Computed values

Within r2SCAN+rVV10//rev-vdW-DF2, Al(C2H5)2Cl* → Al(C2H5)2* + Cl* on η2-CuAl(001) (Al/Cu-terminated, axis convention b < c < a) (remark: this method puts whole depositions too far uphill) is found to have a reaction energy (each species adsorbed separately) of 0.26 eV.

the reaction Al(iPr-amd)(CH3)* → Al(CH3)* + iPr-amd* on Co(0001) (iPr-amd: N,N'-diisopropylacetamidinate) was studied in r2SCAN+rVV10//rev-vdW-DF2 (remark: this method puts whole depositions too far uphill), where its reaction energy (each species adsorbed separately) equals 0.10 eV.